Formula, System, Method, Remark, "Total energy minus the energies of α-phase bulk (corundum, R-3c) and isolated H2O at 0 K [meV per cation]"
"a free-standing (11-20) film of 6 cation layers cut from α (corundum, R-3c) Al2O3", "indexed on a 4.8 × 4.8 × 13.0 Å cell, with 2 H2O taken up on each face per 36 Å² cell", one-shot HSE06 on r2SCAN+rVV10 orbitals and geometries, not checked against measurements, 89.1